{"compound": "Cu(P(CH3)3)(acac) adsorbed on Al-terminated θ-CuAl2(001) precovered with 10.9 Al per nm²", "system": "1.83 nm² cell, acac: acetylacetonate", "method": "rev-vdW-DF2", "remark": "this method missed its lab check on clean surfaces; the surface itself rearranges; an adsorbed state may be short-lived; it may split as it lands; a bond is so stretched that an adsorbate may be little more than its pieces; the clean surface was searched harder than the layer; it binds differently on the clean surface", "change in adsorption energy from the clean surface (positive if weaker) [eV]": 0.69}
{"compound": "baddeleyite-type HfO₂", "system": "Zr–N defect pair (Zr_Hf–N_O), charge +2, spin 1/2, on the O site with 3 Hf at a mean 2.08 Å, about C1 symmetry, nucleus: Zr with 6 O at 2.04 to 2.28 Å and 1 N at 2.15 Å, part of the defect, 2.15 Å from the atom with the most spin", "method": "r²SCAN on HSE06 geometries", "remark": "the isotropic part is numerically unsure by about 3 MHz; the isotropic part lacks core polarization; in a test radical the isotropic part was over 25% off the all-electron value", "isotropic ⁹¹Zr hyperfine coupling a [MHz]": 4.69}
{"compound": "hydroxylated (0001) surface of α-Al₂O₃ with a bridging OH density of 15.3 nm⁻²", "system": "C atom (in a molecule with no bond to the surface; bonded to 3 H and N; one of 2 alike) of intact adsorbed 1,3-dimethylimidazol-2-ylidene, at a coverage of 0.73/nm²", "method": "r²SCAN+rVV10", "bond length C-H [Å]": 1.09, "bond length C-N [Å]": 1.45, "height above the adsorbate-free surface's top heavy atom [Å]": 3.1}
{"compound": "nitrogen vacancy with an added fluorine atom near the interface of Si₃N₄ deposited on the polar faces of GaN", "system": "Si₃N₄/GaN interface #1 (Ga-polar, (0001)), 1.5 Å on the amorphous Si₃N₄ side", "method": "TASK", "remark": "one site in one model; a metastable level in HSE06; the defect moves or rebonds away from this site; the same calculation in HSE06 missed its lab check", "transition level above valence band of GaN (+2/+1) [eV]": 1.66}
{"compound": "amorphous InGaO_x (In/Ga = 1/1)", "system": "In atom (bonded to 4 O; to 5 O without the defect; 2.47 Å from the defect) at an O vacancy (charge +2; the missing O was bonded to 1 In and 2 Ga; nearest metals Ga at 2.2 Å, Ga at 2.3 Å, In at 2.5 Å, Ga at 2.8 Å and Ga at 3.6 Å)", "method": "LAK on r²SCAN geometries", "remark": "such values missed their lab check, which had only other elements; a learned potential made the glass", "quadrupole coupling C_Q of ¹¹⁵In [MHz]": -143}
{"compound": "reaction ZrCp2Cl* → ZrCpCl* + (Cp)* on Al-terminated D023-ZrAl3(110)", "method": "rev-vdW-DF2", "remark": "this method missed its lab check; the barrier may be far too high, as the path may not begin at the reactant's lowest pose", "activation barrier from the adsorbed reactant [eV]": 0.75}
{"compound": "reaction Rh(acac)(cod)* → Rh(acac)* + cod* on Rh(211)", "system": "acac: acetylacetonate, cod: 1,5-cyclooctadiene", "method": "optB88-vdW//rev-vdW-DF2", "remark": "this method puts whole depositions too far uphill", "reaction energy (each species adsorbed separately) [eV]": -0.63}
{"compound": "As₂Se₃ with an amorphous structure", "system": "reaction Se-Se + HF → Se-F + H-Se of one molecule with one Se-Se bond, minimum over the sampled bonds of this type", "method": "rev-vdW-DF2 on r²SCAN+rVV10 geometries", "remark": "barely checked against measurements; a learned potential made the glass; probably about 0.2 eV too low, to judge by coupled cluster on molecules; the attacked bond doesn't fully break; a higher saddle may lie on the way", "transition-state energy (relative to the free gas and the empty glass) [eV]": 1.24}
{"compound": "cubic TaC", "space_group": "Fm3̄m", "system": "sulfur trapped by the tantalum vacancy, S environment: 5 Ta + 6 C, off-lattice host C", "method": "r2SCAN meta-GGA", "shortest S-Ta distance [Å]": 2.43, "shortest S-C distance [Å]": 2.79, "distance of S from the nearest ideal C site (a vacated one) [Å]": 0.13, "distance of S from the nearest vacated Ta site [Å]": 2.1}
{"compound": "second intermediate in the aqueous cleavage of the Si-O bond of Si(OH)₃-OSi(OH)₂F (a cluster model of SiO₂) by HF with H₃O⁺", "system": "3 further explicit waters, etchant at 1 mol/L, its parts already together, associative path; at this point: adduct", "method": "B3LYP-D4/C-PCM", "Si-O distance (bond to the leaving group) [Å]": 1.961, "Si-F distance (new bond) [Å]": 1.657, "angle between the new bond and the bond to the leaving group [degrees]": 176}
{"compound": "Ir(Me-amd)(CO)₂ + OH → Ir(CH₃NC(CH₂)NCH₃)(CO)₂ + H₂O in the gas phase", "system": "Me-amd: N,N'-dimethylacetamidinate", "method": "transition-state theory with Eckart tunneling on PBE0-D3(BJ)//ωB97X-D3(BJ)", "remark": "not checked against measurements; overstated, as the saddle lies below the reactants", "log10 of the rate constant in cm³ molecule⁻¹ s⁻¹ (100 °C, high-pressure limit)": -12.4, "log10 of the rate constant in cm³ molecule⁻¹ s⁻¹ (200 °C, high-pressure limit)": -12.8, "log10 of the rate constant in cm³ molecule⁻¹ s⁻¹ (300 °C, high-pressure limit)": -13.1, "log10 of the rate constant in cm³ molecule⁻¹ s⁻¹ (400 °C, high-pressure limit)": -13.2}
{"compound": "O vacancy in amorphous In–Ga–Zn–O with a cation ratio In:Ga:Zn of 3:2:1", "system": "structure 6, 174 atoms per cell", "method": "HSE06 (relaxed in HSE06) + transition-state theory with r²SCAN prefactors", "remark": "a learned potential made the glass; not checked against measurements; corrected for the glass's own relaxation", "log10 of the defect's diffusivity in cm²/s (charge +2, at 100 °C)": -22.4, "log10 of the defect's diffusivity in cm²/s (charge +2, at 200 °C)": -17.5, "log10 of the defect's diffusivity in cm²/s (charge +2, at 300 °C)": -14.2, "log10 of the defect's diffusivity in cm²/s (charge +2, at 400 °C)": -11.9}
{"compound": "Hf(OEt)4 adsorbed on hydroxylated anatase TiO2(001), with 4.7 terminal OH per nm²", "system": "intact molecule, surface coverage 0.39 nm^-2", "method": "ωB97M-V//r²SCAN+rVV10", "remark": "not checked against measurements; the real surface's reconstruction is left out; counts from the monomer, though the vapour can be largely dimers", "adsorption energy (negative if bound) [eV]": -3.12}
{"compound": "clean bixbyite Y₂O₃(111)", "system": "ligand transfer O* + SiF4 → O-SiF3* + F*, which hands F to a top Y atom (originally bonded to 5 O), 1.94 nm^2 surface supercell", "method": "transition-state theory on rev-vdW-DF2//r²SCAN+rVV10", "remark": "not checked against measurements; the barrier may be largely the molecule's release from another site; the ligand ends on another atom", "log10 of the rate constant of crossing the barrier in s⁻¹ (from the adsorbed state, 150 °C)": 10.0, "log10 of the rate constant of crossing the barrier in s⁻¹ (from the adsorbed state, 250 °C)": 10.7, "log10 of the rate constant of crossing the barrier in s⁻¹ (from the adsorbed state, 350 °C)": 11.1}
{"compound": "4H-SiC", "system": "O–Be defect pair (Oᵢ–Be_Si), 4H polytype, charge 0, on the Si site with 4 C at 1.89 to 1.90 Å, atom: O with 1 Be at 1.50 Å and 2 C at 1.58 Å, part of the defect", "method": "PBEsol ΔSCF on r²SCAN geometries", "remark": "such values missed their lab check", "core-level O 1s binding-energy shift (relative to O on C's site at charge +2) [eV]": -1.46}
{"compound": "bare TiN(100)", "system": "surface Ti atom (bonded to 5 N, and to O of the adsorbate; 0.2 Å above the adsorbate-free surface's top heavy atom) beside the adsorbed product of the step Ti(OiPr)4 → Ti(OiPr)3* + OiPr*, coverage 0.86 per nm²", "method": "PBEsol ΔSCF on r²SCAN+rVV10 geometries", "remark": "its lab check passed, but had no case like this; not fully relaxed in its magnetic state; its calibration, in a metal, may not carry over; the product may have lower forms", "core-level Ti 2p3/2 binding energy (from the Fermi level, calibrated to one measured line) [eV]": 455.26}
{"compound": "a free-standing (100) film of 6 cation layers cut from antipolar orthorhombic (Pbca) Hf0.5Zr0.5O2", "system": "indexed on a 10.0 × 5.2 × 5.1 Å cell, Hf and Zr in alternate planes, with 1 HF taken up on each face per 27 Å² cell", "method": "r²SCAN+rVV10", "remark": "not checked against measurements", "mean bond length in cation layer 1 (counted from the surface, mean of both faces) [Å]": 2.093, "mean bond length in cation layer 2 (counted from the surface, mean of both faces) [Å]": 2.139, "mean bond length in cation layer 3 (counted from the surface, mean of both faces) [Å]": 2.142}
{"compound": "bulk InP (F-43m) in which 1.56% of the indium sites are occupied by calcium (impurity density 3.1×10²⁰ cm⁻³)", "system": "periodically repeated neutral impurity, at the pure host's r2SCAN+rVV10 lattice constants, SOC not included", "method": "r2SCAN meta-GGA", "remark": "the same calculation in HSE06 missed its lab check", "rise of the absorption edge (undoped host with as many holes in rigid bands) [eV]": 0.214, "optical effective mass (undoped host with as many holes in rigid bands) [m_e]": 0.496, "unscreened plasma energy (undoped host with as many holes in rigid bands) [eV]": 0.923}
{"compound": "the aqueous oxidation of the Cd-Te bond of Cd(OH)(H2O)2-TeH (a cluster model of CdTe) by H2O2", "system": "3 further explicit waters, etchant at 1 mol/L, multistep oxidation", "method": "ωB97M-V/SMD//B3LYP-D4", "remark": "this method missed its lab check; a structure keeps a stray imaginary mode; includes the metal's uptake of water; the metal may hold too few waters", "electronic energy of the fourth transition state relative to the separated reactants (Te-O forms and 2 H transfers) [kJ/mol]": -213.3, "electronic energy of the fourth intermediate relative to the separated reactants (with the bond whole and a new group other than water on the metal after the oxidant has split) [kJ/mol]": -241.0, "electronic energy of the fifth transition state relative to the separated reactants (H transfer) [kJ/mol]": -237.2, "electronic energy of the fifth intermediate relative to the separated reactants (with the bond whole and a new group other than water on the metal after the oxidant has split) [kJ/mol]": -254.8, "electronic energy of the sixth transition state relative to the separated reactants (2 H transfers) [kJ/mol]": -219.4, "electronic energy of the sixth intermediate relative to the separated reactants (with the bond whole and a new group other than water on the metal after the oxidant has split) [kJ/mol]": -255.0}
{"compound": "freestanding Hf₀.₅Zr₀.₅O₂ membrane with (100) faces and 6 cation layers, derived from the polar oIII polymorph (Pca2_1)", "system": "polar axis c, Hf and Zr in alternate planes, 1×2 cell, bare, doped with 1 Ta for Hf and 1 N for O per 51 Å² cell, dopants in the outermost cation layer at the face with the lower vacuum level before doping", "method": "one-shot HSE06 on r²SCAN+rVV10 orbitals and geometries", "remark": "not checked against measurements; the doped film is only metastable; the k-mesh can miss a band edge", "ionisation energy (face with the higher vacuum level before doping) [eV]": 8.36, "ionisation energy (face with the lower vacuum level before doping) [eV]": 7.92, "electron affinity (face with the higher vacuum level before doping) [eV]": 3.69, "electron affinity (face with the lower vacuum level before doping) [eV]": 3.25, "calculated band gap (counting any surface states) [eV]": 4.66}
{"compound": "the reaction SiBr2Cl2* → SiBr2Cl* + Cl* on Si-terminated ZrSi2(021) (axes c < a < b)", "method": "RPBE//rev-vdW-DF2", "remark": "DFT didn't follow the whole path; the reactant is unbound in this method, so this means little", "activation barrier from the adsorbed reactant [eV]": 0.53}
{"compound": "clean (110) surface of tungsten", "system": "Ru atom (bonded to 4 C, and to 4 W of the surface) of intact adsorbed (benzene)(1,3-cyclohexadiene)ruthenium, at a coverage of 0.88/nm²", "method": "PBEsol ΔSCF on r²SCAN+rVV10 geometries", "remark": "not checked against measurements; partly dissociated, with a bond stretched by over 18%; less sure for a transition metal in a compound", "core-level Ru 3d5/2 binding-energy shift (relative to Ru bonded to 10 C in gaseous Ru(C6H6)(chd), after adding the adsorbate-free surface's work function) [eV]": -0.91}
{"compound": "the reaction CH3OH* → CH3* + OH* on Mo(110) precovered with 1.7 PhEt per nm²", "system": "1.75 nm² cell, PhEt: ethylbenzene", "method": "harmonic transition-state theory on optB88-vdW//rev-vdW-DF2", "remark": "the same calculation in rev-vdW-DF2 missed its lab check on clean surfaces' barriers; the search may have missed a lower arrangement of the layer", "log10 of the forward rate constant in s⁻¹ (200 °C)": 4.3, "log10 of the forward rate constant in s⁻¹ (300 °C)": 5.9, "log10 of the forward rate constant in s⁻¹ (400 °C)": 7.1, "log10 of the backward rate constant in s⁻¹ (300 °C, per site at unit coverages)": -10.8, "log10 of the reaction probability per collision from the gas (300 °C, if the layer doesn't block it)": -4.7}
{"compound": "reaction TaCp(CO)4* → Ta(cyclo[CCHCHCHCH])(CO)4* + H* on N-terminated ε-TaN(10-11)", "method": "RPBE//rev-vdW-DF2", "remark": "a lower path, on which other bonds change too, may exist", "activation barrier from the adsorbed reactant [eV]": 0.52, "energy of the transition state relative to the gas-phase reactant [eV]": -0.66}